Computed values

* LiPdGaO$_4$ [Imma]: r2SCAN meta-GGA electron band mass 0.80 m₀
* CsCrW$_2$O$_8$ [P$\bar{3}$m1]: r2SCAN+U electron band mass 3.20 m₀
* CsAmNb$_2$O$_7$ [Pmc2$_1$]: r2SCAN meta-GGA electron band mass 7.20 m₀
* AgGa2Br8 [C2/m]: r2SCAN+rVV10 electron band mass 43.00 m₀